First-principles data

At the MEAM (force field) level, Co3Fe5 (Cmmm) (under biaxial strain of +0.75% in the (001) plane) shows a volume of 11.6 Å³ per atom.

At the LAK level, a sheet of MoWS4 shows an electron affinity of 4.19 eV.

According to DFT-PBEsol, TiNbN2 (P4/mmm) (+1.6% uniaxial strain along [001], other dimensions held) has an energy relative to the unstrained cell of 4.772 meV/atom and a uniaxial stress, positive in tension of 9.930 GPa.

At the PET-MAD-S 1.6+D3(BJ) (machine-learned potential) level, AlB7P8 (P-6m2) (at 6 GPa) shows a volume of 14.5 Å³ per atom.

At the DFT-PBE level, Ru3Te5Se (Cm) shows a computed band gap of 0.00 eV.

According to DFT-PBE, Fe2MnGe (R-3m) (under biaxial strain of -1.5% in the (0001) plane) (remark: doubtful) has a lattice constant a of 3.967 Å, a lattice constant c of 9.977 Å, a density of 8.768 g/cm³, a mean distance to the nearest neighbour of 2.431 Å, a shortest distance from Fe to its first shell of neighbours of 2.426 Å and a longest distance from Fe to its first shell of neighbours of 2.868 Å.

At the PBE+D3 level, AlGa3N4 (Pm) (under biaxial strain of -2% in the (001) plane) shows a volume of 11.1 Å³ per atom.

At the DFT (r2SCAN) level, rock-salt LiBr (Fm-3m) (at 0.5 GPa) shows a lattice constant a of 5.426 Å, a density of 3.612 g/cm³, a mean distance to the nearest neighbour of 2.713 Å, a shortest distance from Li to its first shell of neighbours of 2.713 Å, a longest distance from Li to its first shell of neighbours of 2.713 Å and a change in volume of -1.706 %. In the lab, LiBr (cubic, Fm-3m) at ambient pressure shows a density of 3.46 g/cm³ (298 K). In the lab, LiBr (rock-salt, Fm-3m) at ambient pressure shows a = 5.5 Å (powder X-ray diffraction).